Computed values

We ran r²SCAN on copper gold germanide (Cu₈Au₂Ge) [C2/m, No. 12] and found that its principal component of the electric field gradient at the gold site is 13.4 ×10²¹ V/m², its asymmetry parameter of the electric field gradient at Au is 0.16, its unsigned quadrupole coupling constant (QCC) of Au is 177 MHz and its Au NQR frequency ν_NQR (highest line) is 88.8 MHz.